Calculated properties

Sr6Se5S (C2/m, monoclinic), S 2p3/2 core level; HSE; BE relative to the VBM 159.50 eV